compound & symmetry & case & functional & remark & result \\
\hline
tetragonal GaAgSi$_{2}$As$_{4}$ & I$\bar{4}$, no. 82 & (121) face & r²SCAN & may be polar & specific surface energy 0.7 J m⁻² \\
LaAlN2 & Pna21 & - & r²SCAN & - & electronic contribution to the dielectric constant 6.33; minimum optical phonon frequency at q = 0 -6 cm⁻¹; highest optical phonon frequency for q → 0 including the nonanalytic term 788 cm⁻¹ \\
LiNiO2 & P21/c & - & r²SCAN+U & - & modulus of rigidity 97 GPa; Young's modulus 235 GPa \\
triclinic SnTiF$_{6}$ & P1, no. 1 & - & a learned potential, harmonic, on a structure that the potential relaxed and DFT didn't & - & wavenumber of the lowest-lying q = 0 optical phonon computed with an ML potential (negative for an unstable mode) 26 cm⁻¹; maximum phonon frequency at Γ from a machine-learned interatomic potential (no NAC) 674 cm⁻¹; MLIP-predicted frequency of the softest cell-doubling mode (negative for an unstable mode) 16 cm⁻¹; largest imaginary phonon frequency from a machine-learning potential (given as negative, 0 if none) 0 cm⁻¹; MLIP maximum phonon frequency 756 cm⁻¹; mean phonon frequency ⟨ω⟩ (MLIP) 272 cm⁻¹ \\
hexagonal BiTlTe$_{2}$ & P6$_{3}$/mmc, no. 194 & - & r²SCAN+rVV10 & - & modulus of rigidity 17 GPa; Young's modulus 44 GPa \\
orthorhombic W$_{2}$ZrN$_{4}$ & Pbcn, no. 60 & temperature: 300 & r²SCAN & - & max. principal κ$_{L}$ (300 K, BTE, r2SCAN) 35.39 W/(m K); isotope-pure κ$_{ph}$ at room temperature, averaged over directions (BTE, r2SCAN) 27.76 W/(m K); four-phonon (4ph) share of scattering among the phonons responsible for heat transport at room temperature from the Peierls–Boltzmann equation in r2SCAN 5.3 %; phonon mean free path at 50% cumulative lattice thermal conductivity at room temperature (BTE, r2SCAN) 67.5 nm; BTE-calculated LTC along the a axis at room temperature using r2SCAN 9.67 W/(m K); lattice contribution to the thermal conductivity along b at room temperature (Boltzmann transport, r2SCAN meta-GGA) 29.64 W/(m K) \\
tetragonal Re$_{4}$MoSi$_{3}$ & I4/mcm, no. 140 & - & PBEsol & - & V/N 14 A^3/atom \\
triclinic ordered SiTe$_{0.5}$S$_{0.5}$ & P1, no. 1 & temperature: 900, bands: hse06, carriers: holes, doping: 19 & r²SCAN's bands fitted to HSE06's (with spin-orbit coupling) & - & E$_{g}$ of the adopted band structure in HSE06 with spin-orbit interaction 1.07 eV \\
hexagonal Be$_{2}$W$_{2}$C$_{3}$ & P6$_{3}$/mmc, no. 194 & temperature: 300 & Boltzmann equation in r²SCAN & - & r2SCAN Boltzmann-equation mean phonon linewidth relative to frequency at room temperature 0.26 %; wave-like tunneling fraction of the lattice thermal conductivity at room temperature from the Boltzmann transport equation with r2SCAN 0.10 % \\
hexagonal Zn$_{2}$Ag$_{6}$Si & P$\bar{6}$2m, no. 189 & - & r²SCAN & - & ρ 9.21 g/cc; energy relative to the most stable decomposition products 66 meV/atom; energy of cohesion 2.72 eV/atom; N(E$_{F}$) 0.22 per eV per atom \\
monoclinic Se$_{5}$S & P2/c, no. 13 & temperature: 600, bands: hse06, carriers: electrons, doping: 19 & r²SCAN's bands fitted to HSE06's (with spin-orbit coupling) & - & E$_{g}$ of the adopted band structure in HSE06 with spin-orbit interaction 1.56 eV \\
SnTa2O6 & C2/c & - & r²SCANh & - & electronic contribution to the dielectric constant 5.29; minimum optical phonon frequency at q = 0 54 cm⁻¹; highest optical phonon frequency for q → 0 including the nonanalytic term 937 cm⁻¹ \\
Rb3Au3Zn4 & P-3m1 & (0001) surface & LDA & - & specific surface energy 0.2 J m⁻² \\
KAlO2 & Pna21 & (110) surface & r²SCAN+rVV10 & - & specific surface energy 1.2 J m⁻² \\
rhombohedral AlFe$_{5}$S$_{8}$ & R$\bar{3}$m, no. 166 & - & r²SCAN & - & ρ 3.82 g/cc; energy relative to the most stable decomposition products 16 meV/atom; energy of cohesion 4.28 eV/atom; N(E$_{F}$) 0.53 per eV per atom \\
HfTiSi2Te2 & P4mm & - & r²SCAN+D4 & - & ρ 6.95 g/cc; energy relative to the most stable decomposition products 41 meV/atom; N(E$_{F}$) 0.25 per eV per atom \\
ScAs & P63/mmc & (21-30) surface & r²SCAN & - & specific surface energy 0.8 J m⁻² \\
Zn3MoO4 & P-4m2 & - & r²SCAN+U & - & modulus of rigidity 36 GPa; Young's modulus 101 GPa \\
triclinic Zn$_{4}$Al$_{13}$O$_{26}$N$_{2}$F & P$\bar{1}$, no. 2 & element: N & BSE on r²SCAN & - & BSE depth of the lowest-energy N K-edge XAS peak below the CBM 6.4 eV; N K-edge XLD 22.61 Mb \\
cubic TiCoTe & F$\bar{4}$3m, no. 216 & - & LDA & - & bulk modulus K 159 GPa \\
rhombohedral Cu$_{3}$NaO$_{2}$ & R$\bar{3}$m, no. 166 & - & r²SCAN+U & - & modulus of rigidity 6 GPa; Young's modulus 17 GPa \\
orthorhombic NbGe & Pnma, no. 62 & - & PBEsol & - & modulus of rigidity 46 GPa; Young's modulus 127 GPa \\
orthorhombic SnZrO$_{4}$ & Pmmm, no. 47 & temperature: 300 & r²SCAN & - & lattice thermal conductivity along the c axis at room temperature (BTE, r2SCAN) 30.82 W/(m K) \\
tetragonal PaGeTe & P4/nmm, no. 129 & - & r²SCAN, intrinsic part, bands filled at 300 K & - & r2SCAN SHC -389 ħ/e S/cm; r2SCAN spin Hall conductivity with spin polarization parallel to the spin current 61 ħ/e S/cm \\